With PBEsol, we obtain for Pt<sub>3</sub>W (space group I4/mmm) (under 5 GPa pressure) a lowest optical phonon at the zone centre (negative if imaginary) of 116.2 cm⁻¹.